Computed values

compound, space group, method, CBM effective mass [mₑ]
BeCd4Se4S, "I-4, No. 82", r²SCAN, 0.14
CsKCd2P2, "P-3m1, No. 164", HLE17, 0.09